First-principles data

Within HSE06 hybrid DFT, a hydrogen interstitial in tetragonal Bi2OS2 in No. 129 is found to have a transition level above valence band (+1/0) of 1.28 eV and a transition level below conduction band (+1/0) of 0.00 eV.
A (10-10) slab of trigonal Ti6N in No. 162 (terminated by 2 Ti over Ti2N) was studied in r2SCAN meta-GGA, where its work function equals 3.27 eV.
Within r2SCAN meta-GGA, a dilute Sn solute in tetragonal YPd5Al2 in No. 139 (remark: it replaces Y) is found to have a heat of solution at saturation of 0.27 eV and a change of volume of -4.4 Å³ per solute atom.
Within r2SCAN meta-GGA, a (001) slab of orthorhombic Fe2Ni in No. 63 (terminated by Fe2Ni over Fe2Ni) is found to have a tensile surface stress averaged over directions of 3.0 N/m.
A (31-2) slab of monoclinic SbS2 in No. 12 (terminated by S over S, S and SbS) was studied in r2SCAN+rVV10, where its surface energy equals 0.36 J/m².
Within r2SCAN meta-GGA, a (010) slab of orthorhombic Li4Si2H in No. 65 (terminated by half a plane of Li2H over Li) is found to have an outer atoms move out from slab middle (H) of 0.09 Å.
A hydrogen interstitial in monoclinic Be2Si2AsP3 in No. 5 (growth conditions giving the lowest defect formation energy) was studied in r2SCAN with HSE06 band edges, where its formation energy with Fermi level at valence band top (charge +1) equals 1.01 eV and its formation energy with Fermi level at valence band top (charge -1) equals 3.34 eV.
The complex formed by phosphorus at the nitrogen position and beryllium at the gallium position in α-GaN was studied in r2SCAN meta-GGA (remark: Be_Ga–P_N can rearrange into a lower defect), where its metastable transition level above valence band (+4/+3) equals -0.36 eV, its metastable transition level above valence band (+3/+2) equals -0.35 eV and its metastable transition level above valence band (+2/+1) equals -0.20 eV.
Within r2SCAN+rVV10, the (110) surface of Ba3S4I2 in C2/c (ending in I over S) is found to have a surface energy of 0.54 J/m².
Within r2SCAN meta-GGA, a (110) slab of cubic Ba2Ru3O9 in No. 197 (terminated by O over O and Ru) is found to have a work function of 4.91 eV.
Pm and Th on each other's sites in orthorhombic PmTh2Pd in No. 63 (charge: 0) was studied in r2SCAN meta-GGA, where its energy to exchange two nearby atoms equals 0.02 eV.
A zinc interstitial in diamond (C) was studied in r2SCAN with HSE06 band edges, where its transition level above valence band (+2/+1) equals 1.66 eV, its transition level below conduction band (+2/+1) equals 3.64 eV, its transition level above valence band (+1/0) equals 3.04 eV, its transition level below conduction band (+1/0) equals 2.26 eV, its transition level above valence band (0/-1) equals 3.66 eV and its transition level below conduction band (0/-1) equals 1.65 eV.
A (011) slab of monoclinic SrFeP2O7 in No. 14 (terminated by Sr over half a plane of O, Fe and O) was studied in r2SCAN+U, where its surface energy equals 0.79 J/m².
Within HSE06 hybrid DFT, Ca on Cu's site in CaCuAs in P63/mmc is found to have a transition level above valence band (+1/0) of 0.49 eV and a transition level below conduction band (+1/0) of 0.02 eV.
Chromium at the indium position in tetragonal InAsS4 in No. 82 (growth conditions giving the lowest defect formation energy) was studied in r2SCAN+rVV10 with HSE06 band edges (remark: further charges may be stable), where its formation energy with Fermi level at valence band top (charge -3) equals 8.93 eV.
Within r2SCAN meta-GGA, monoclinic Y2Sc4Al3C3 in No. 15 is found to have a nearest neighbours (Sc–C) of 2.25 Å, a nearest neighbours (Y–C) of 2.51 Å and a nearest neighbours (Al–Al) of 2.92 Å.
The (100) surface of ScB12 in Fm-3m (ending in ScB4 over 4 B and, on the other side, ending in 4 B over 4 B) was studied in r2SCAN meta-GGA, where its mean surface energy equals 2.55 J/m² and its mean tensile surface stress averaged over directions equals 2.0 N/m.
Within r2SCAN+rVV10, the (100) surface of La3Pt3Bi4 in I-43d (ending in La (out of LaPt) over 2 Bi) is found to have a work function of 3.62 eV.
The (110) surface of La5Ru2Sn in I4/mcm (ending in Ru over 2 La) was studied in r2SCAN meta-GGA, where its work function equals 2.98 eV.
Nb on Sn's site in 2H-SnS2 in P-3m1 was studied in r2SCAN+rVV10 with HSE06 band edges, where its unpaired electrons (charge +1) equals 0.00, its unpaired electrons (charge 0) equals 1 and its unpaired electrons (charge -1) equals 0.00.
Nitrogen at the sulfur position in hexagonal MoS2 in No. 194 was studied in r2SCAN+rVV10 with HSE06 band edges (remark: The perfect crystal gains by a distortion that a defect or a carrier set off in another calculation, so it is probably unstable at 0 K, and these numbers are for the undistorted form), where its unpaired electrons (charge 0) equals 1 and its unpaired electrons (charge -1) equals 0.00.
The (110) surface of Ag2HgSiS4 in I-42m (ending in half a plane of Ag over S, from the bulk band edges) was studied in HSE06 hybrid DFT, where its electron affinity equals 5.27 eV.
A (10-11) slab of hexagonal Ti5Si3 (terminated by Si over Ti) was studied in r2SCAN meta-GGA, where its work function equals 3.70 eV. In the lab, Ti5Si3 (P63/mcm) shows a work function of 3.71 eV.
A (01-12) slab of rhombohedral CoAuS2 in No. 166 (terminated by S over CoAu, from the bulk band edges) was studied in HSE06 hybrid DFT, where its electron affinity equals 4.62 eV.
Within r2SCAN with HSE06 band edges, wolframite-type InTaO4 is found to have a p type limit above valence band of 2.03 eV and a n type limit below conduction band of 0.60 eV.
Within r2SCAN with HSE06 band edges, strontium at the silver position in tetragonal AgGaSiS4 in No. 82 (remark: further charges may be stable) is found to have a transition level above valence band (+1/-1) of 2.91 eV, a transition level below conduction band (+1/-1) of 0.65 eV, a transition level above valence band (-1/-3) of 3.25 eV and a transition level below conduction band (-1/-3) of 0.31 eV.
The (100) surface of LuTiO3 in Pnma (ending in 2 O over Lu, from the bulk band edges) was studied in r2SCAN+U, where its ionization potential equals 3.52 eV.
A (010) slab of triclinic SbO(SO4) in No. 2 (terminated by O over S and O) was studied in r2SCAN meta-GGA, where its tensile surface stress averaged over directions equals 0.9 N/m.
Within r2SCAN meta-GGA, a (10-11) slab of trigonal ScMgAu2Zn2 in No. 164 (terminated by half a plane of Sc over Zn) is found to have an outer atoms move out from slab middle (Sc) of -0.44 Å.
Within r2SCAN meta-GGA, the (001) surface of Ba2ZnSi2O7 in C2/c (ending in O over Ba and SiO) is found to have a surface energy of 1.14 J/m².
The (211) surface of CrN in Immm (ending in N over Cr) was studied in r2SCAN meta-GGA, where its surface energy equals 2.65 J/m².
Lithium at the zinc position in trigonal Mg2ZnP2 in No. 156 was studied in HSE06 hybrid DFT, where its transition level above valence band (0/-1) equals 0.00 eV and its transition level below conduction band (0/-1) equals 1.65 eV.